First-principles data

compound & case & functional & remark & Arrhenius desorption activation energy of the intact molecule at 250 °C [eV] & lg(A/s⁻¹) for desorption of the undissociated molecule, T = 250 °C & log10 of the molecular desorption rate constant in s⁻¹ at 150 °C & log10 of the molecular desorption rate constant in s⁻¹ at 250 °C & log10 of the molecular desorption rate constant in s⁻¹ at 350 °C \\
\hline
hydroxylated m-ZrO₂(1̄11) with 4.5 bridging OH/nm² & bis(ethylcyclopentadienyl)ruthenium adsorbed on a full inhibitor layer of acetic acid (bound by AcOH + OH* → C2H3O2* + H2O; 4.5 per nm²), A = 1.33 nm² per cell & transition-state theory on r2SCAN+rVV10 & not checked against measurements; with estimated vibrations & 0.86 & 18.2 & 8.0 & 10.0 & 11.3 \\